Within LDA, MoAsP in #31 (remark: doubtful: it includes the strain energy of another functional's geometry) is found to have an E_mix (ref. MoAs₂ and MoP₂, both P-6m2) of 10.42 meV atom⁻¹.